DFT results

Compound	Space group	Theory	Result
Na2TiGeO5	P4/nmm	r2SCAN meta-GGA	V_zz at the Na nucleus -1.93 ×10²¹ V/m²; quadrupole asymmetry parameter for sodium 0.96; Na quadrupolar coupling constant C_Q (absolute value) 4.84 MHz; highest pure quadrupole resonance frequency of sodium 2.77 MHz; V_zz at the Ti nucleus 1.33 ×10²¹ V/m²; quadrupole asymmetry parameter for titanium 0.00
La3Ni2Ge2	Immm	r2SCAN meta-GGA	shear modulus μ 21.8 GPa; modulus of elasticity in tension 59.3 GPa; Poisson's ratio 0.36; crystallographic density D_x 6.80 g/cm^3; hydrostatic bulk modulus 70.4 GPa; elastic anisotropy index Aᵁ 2.3
LaNi2RuGa4	R-3m	r2SCAN meta-GGA	ε″ (interband, 0.5 eV) 20; ε″ (interband, 0.75 eV) 27; ε″ (interband, 1 eV) 34; ε″ (interband, 1.25 eV) 23; ε″ (interband, 1.5 eV) 22; ε″ (interband, 2 eV) 17
AcInTeO6	P-31c	r2SCAN meta-GGA	number of 5s electrons per indium atom in filled states 0.5; normalized first moment of the occupied In 5s projected density of states about the VBM -4.56 eV; number of 5p electrons per indium atom in filled states 0.7; normalized first moment of the occupied In 5p projected density of states about the VBM -2.88 eV; number of 6d electrons per actinium atom in filled states 0.9; normalized first moment of the occupied Ac 6d projected density of states about the VBM -2.52 eV
Ba3Ti2VO8	P-3m1	r2SCAN+U	splitting between the top valence band and the next same-spin band 0.05 eV
TiPdAg2	P4mm	r2SCAN meta-GGA	shear modulus μ 38.8 GPa; modulus of elasticity in tension 105 GPa; Poisson's ratio 0.36; crystallographic density D_x 9.30 g/cm^3; hydrostatic bulk modulus 122 GPa; elastic anisotropy index Aᵁ 1.4
CaLaYAg	P4mm	r2SCAN meta-GGA	B_0 32 GPa
FrTlMnCl4	P21/m	r2SCAN+U+rVV10	mean Bader basin volume V_Bader of Fr 42.5 Å^3; mean Bader basin volume V_Bader of Tl 30.6 Å^3; mean Bader basin volume V_Bader of Mn 13.2 Å^3; mean Bader basin volume V_Bader of Cl 33.0 Å^3